Simulation summary

Compound, Space group, Case, Theory, Remark, Result
(0001)-oriented wurtzite AlN between short-circuited (110)-oriented HfN electrodes, -, "8-cation-layer monodomain film, abrupt interfaces, NaCl-type HfN strained to match", r2SCAN+rVV10, this method missed its lab check; includes any change in the interface's bonding, change in the electron barrier on polarization switching (pointing away from the electrode minus toward it) 1.13 eV; effective screening length 0.039 Å
theta-TaN(0001) terminated by Ta, -, "ordered monolayer of the amine C6H7N (R-NH2 → RNH2*, R = phenyl), molecules packed at 4.48 per nm², 2 to a cell", rev-vdW-DF2, "this kind of calculation missed its lab check; such changes were mostly too negative; a ring has leant over, and binds through its carbons", change in work function on coating -2.34 eV
SiH3 adsorbed on Mo(110) precovered with 2.3 (Cp) per nm², -, 1.75 nm² cell, optB88-vdW//rev-vdW-DF2, the same calculation in rev-vdW-DF2 missed its lab check on clean surfaces, formation energy (against SiH4(g) and H2(g)) -2.10 eV
regular Si-N bond near the interface of nitrided SiO2 on Si0.75Ge0.25(110) strained to Si, -, "0.2 Å into the amorphous SiO2 from interface 1, total charge 0, reaction: Si-N + H2 → Si-H + H-N", r²SCAN, one path at one site in one model; may include a change elsewhere in the stack; not checked against measurements, forward barrier 1.01 eV; reverse barrier 1.85 eV; reaction energy (final less initial state) -0.83 eV
bare β-Si3N4(0001), -, "Si atom (bonded to 2 H and 2 N, and to N of the surface) of intact adsorbed SiH2(NHtBu)2, coverage 0.67 per nm²", HSE06 ΔSCF on r2SCAN+rVV10 geometries, "not checked against measurements; the surface is metastable, as it has a lower form; partly dissociated, with a bond stretched by over 18%; at best metastable, as a reacted form is lower", core-level Si 2p3/2 binding-energy shift (relative to Si bonded to 2 H and 2 N in gaseous SiH2(NHtBu)2) 0.44 eV
"OH-bearing amorphous Al2O3 in reconstructed form, with HF added at 5.4 per nm²", -, "recoil ejection of H2O from the surface, kick to the intact H2O along the outward normal, no covalent anchoring, O sitting 0.96 Å lower than the highest atom, cell area 1.11 nm², 0 K", r²SCAN, not checked against measurements; a learned potential made the glass, frozen-atom removal energy (to take neutral H2O far away with every atom frozen) 1.21 eV
a-InZnO (In:Zn = 5:1), -, "In atom (bonded to 5 O; 3.56 Å from the defect) at an O vacancy holding one H (charge +1; as H on metal; the missing O was bonded to 3 In; nearest metals In at 1.9 Å, In at 2.0 Å, In at 2.1 Å, In at 3.6 Å and In at 3.7 Å)", r²SCAN, "such values missed their lab check, which had only other elements; a learned potential made the glass", quadrupole coupling C_Q of ¹¹⁵In -416 MHz; field-gradient asymmetry η 0.36
the reaction SiH3CH3* → CH3* + SiH3* on Si-terminated MnP-type RhSi(011) (axes b < a < c) precovered with 20.2 Rh per nm², -, 1.58 nm² cell, optB88-vdW//rev-vdW-DF2, "the same calculation in rev-vdW-DF2 missed its lab check on clean surfaces' barriers; the path may rise further; only an estimate, as no saddle converged; further bonds break past the saddle", reverse activation barrier from the separately adsorbed products 1.44 eV; energy of the transition state relative to the gas-phase reactant -1.10 eV
SiMe4 adsorbed on amorphous HfO2 with 6.7 F per nm², -, associative (non-dissociative) adsorption at 0.84 nm⁻², rev-vdW-DF2//r2SCAN+rVV10, "not checked against measurements; one small patch, and a learned potential made the glass; the surface is metastable, as it has a lower form", adsorption energy (negative if bound) -0.53 eV
α-cristobalite SiO2(101) with 4.9 single silanols per nm², -, "reaction O-Y(MeCp)2* + O3 → O-Y(MeCp)(MeCpO3)* (oxidant's insertion; following O-H* + Y(MeCp)3 → O-Y(MeCp)2* + MeCpH; the grafted Y is bonded to one O and one OH of the surface), 1.63 nm² cell", r2SCAN+rVV10, -, "C-O distance at the transition state (a bond that the reaction forms, shorter of two) 1.81 Å; C-O distance at the transition state (a bond that the reaction forms, longer of two) 2.69 Å; lower bound on the transition state's imaginary frequency 224 cm-1"
S adatom on Ta(110), -, "most favorable site, 1.6 S atoms nm⁻²", r2SCAN+rVV10 on rescaled rev-vdW-DF2 geometries, the same calculation in rev-vdW-DF2 missed its lab check on pure metals, "adsorption energy (S taken from gaseous H2S minus H2, negative if exothermic) -3.68 eV"
cubic boron nitride (BN), #216, "C-for-N substitution, net spin moment: 0 μB for charge +1, 1 μB for charge 0", r²SCAN, "one charge would lose its carrier to a band; from an extrapolated curve; such barriers missed their lab check, and real ones can be far lower", Marcus capture barrier (hole capture at charge 0) 0.13 eV